DFT results

With DFT-r2SCAN, we obtain for SrLaAlZrO6 (space group No. 146) a magnetic moment of 0.00 μB/atom.
Calculations on Be3WO4N4F4 (space group No. 33) with DFT-r2SCAN yield a hole self-trapping energy of 0.71 eV and a depth of the self-trapped hole's level of 1.83 eV.